DFT results

Formula & Symmetry & Functional & Calculated direct band gap [eV] & Calculated E$_{g}$^SOC [eV] & Calculated direct gap E$_{g}$,dir with spin-orbit coupling included [eV] \\
\hline
KBa$_{2}$PaSe$_{5}$ & Immm & HSE & 2.09 & 1.83 & 1.92 \\